First-principles data

La$_2$RuZn$_3$ in R$\bar{3}$m by LDA → formation energy -0.3 eV/atom
ordered Cd$_{0.6}$Zn$_{0.4}$S in R3m by LDA → calculated smallest direct gap 1.033 eV
Zn$_2$Cd$_2$SeS$_3$ in P1 by OFR2 → formation energy -0.7 eV/atom
RuTaO4 in I41md by OFR2 (remark: doubtful: it includes the strain energy of another functional's geometry) → formation energy -2.1 eV/atom